Calculated properties

We ran DFT (PBE) on NiCoFe2 in P3m1, #156 and found that its lattice constant a is 2.505 Å, its unit-cell edge length c is 8.361 Å, its density ρ is 8.382 g/cm^3 and its mean distance to the closest neighbouring atom is 2.499 Å.

When trirutile iron(II) tantalate is calculated with DFT (PBE), the formation energy per atom is -2.40 eV atom⁻¹.